the reaction Si2Cl6* → 2 SiCl3* on Si-terminated tetragonal MoSi2(112) precovered with 3.2 PF3 per nm² (1.24 nm² cell) was studied in harmonic transition-state theory on r2SCAN+rVV10//rev-vdW-DF2 (remark: the same calculation in rev-vdW-DF2 missed its lab check on clean surfaces' barriers; a lower path may have been missed; only an estimate, as no saddle converged; may be too fast, as any rise to the separated fragments isn't counted), where its base-10 logarithm of the reaction probability per incident gas molecule at 300 °C, if not blocked by the layer equals -4.4.
The band of the Si-O stretch of OH bonded to Hf and Si (mixed with the torsion of OH bonded to Si; 2 modes per cell) at the reacting site before the step Hf-O-H* + AlMe3 → Hf-O-AlMe2* + CH4 (earlier: HfCl4 binds at O-H and loses Cl as HCl, then H2O replaces the grafted group's Cl with OH, releasing HCl (three times)) on (101)-oriented alpha-cristobalite SiO2 with 4.9 Q3 Si-OH surface sites per nm² (1.6 nm² cell) was studied in r2SCAN+rVV10 (remark: such values missed their lab check in r2SCAN+rVV10), where its lowest harmonic frequency in the band equals 839 1/cm, its harmonic wavenumber of the highest mode in the band equals 857 1/cm, its harmonic vibrational frequency for an electric field normal to the surface equals 856 1/cm and its infrared absorption wavenumber (harmonic approx., in-plane field) equals 841 1/cm.
An O atom (bonded to 1 In and 3 Zn; to 1 In and 4 Zn without the defect; 2.95 Å from the defect) at interstitial H (charge -1; as a hydroxyl; nearest metals Zn at 2.7 Å, In at 2.7 Å, Zn at 2.8 Å, Zn at 3.1 Å and Zn at 3.1 Å) in amorphous In-Zn oxide (In:Zn = 1:2) was studied in LAK on r2SCAN geometries (remark: such values missed their lab check; a learned potential made the glass; it may ionize in a larger cell; metals trap two of the electrons, and in HSE06 such forms are almost never as stable as charge +1; includes a lasting rearrangement of the glass), where its oxygen-17 quadrupolar coupling C_Q equals 3.33 MHz.
Within optB88-vdW on rev-vdW-DF2 geometries, an ordered monolayer of the thiol C11H24OS (R-SH → RS* + ½ H2, R = 11-hydroxyundecyl) on bare Au(111) surface (4.58 molecules per nm², 1 per cell) (remark: not checked against measurements; noisy by about 0.05 eV; without the herringbone reconstruction) is found to have a bare-substrate work function of 5.46 eV.
Within hybrid DFT (HSE06), the H_i–Zn_Al complex in sapphire (Al2O3) (charge +1, spin 1/2, about C1 symmetry, nucleus: Al with 6 O at 1.84 to 1.95 Å, 1.93 Å from the atom with the most spin) is found to have an integrated spin magnetization in the atom's Voronoi volume of -0.005 electrons, a site-projected net spin of s character (PAW sphere) of -0.002 electrons, an integrated p spin density inside the atomic PAW sphere of -0.003 electrons and an atomic d spin population ρd (PAW sphere) of -0.001 electrons.
An O atom (bonded to 2 In and 1 Ga at 1.89 to 2.18 Å) in amorphous In-Ga-O with In:Ga = 2:1 (defect-free, quenched sample 7) was studied in HSE06 on r2SCAN geometries (remark: such values missed their lab check; a learned potential made the glass), where its oxygen-17 quadrupolar coupling C_Q equals 3.58 MHz.
Within r2SCAN+rVV10, a parallel bilayer of GaSe-type AlSe on SnS2 in AbC BccB stacking (sites lettered from the bottom, anions in capitals, strained to a common lattice) (remark: not checked against measurements) is found to have an energy relative to AbC AbbA stacking of -1.25 meV per unit cell, an interlayer gap Δz between the interfacial atomic planes of 3.219 Å, a change in electrostatic potential from the bottom vacuum to the top vacuum of 88.4 mV, an interlayer shear mode frequency in the rigid-layer approximation of 16.4 1/cm, a rigid-layer LBM frequency of 31.0 1/cm and a transferred electron density Δn (bottom layer → top layer) of -2.79 ×10¹² cm⁻².
Within DFT (r2SCAN), a Zn atom (bonded to 5 O at 1.98 to 2.16 Å) in amorphous 5:1:6 indium-gallium-zinc oxide (defect-free, quenched sample 7) (remark: such values missed their lab check; a learned potential made the glass) is found to have a ⁶⁷Zn quadrupolar coupling constant C_Q of 19.5 MHz and an asymmetry parameter of the nuclear quadrupole interaction of 0.68.